Calculated properties

YRS (YbRh2Si2) (I4/mmm), (101) slab, terminated by a half layer of Yb over Rh by r2SCAN => outer atoms move out from slab middle (Yb) -0.20 Å
CaFeO2Cl(001) surface (C2/m), terminated by Cl over Ca, from the bulk band edges by HSE06 => electron affinity 3.20 eV